{"compound": "Mg2O10Sn3Ti", "space_group": "Cm", "method": "DFT (LDA)", "energy of mixing from MgTi2O5 and MgSn2O5 in the Cmcm structure [meV/atom]": 21.59}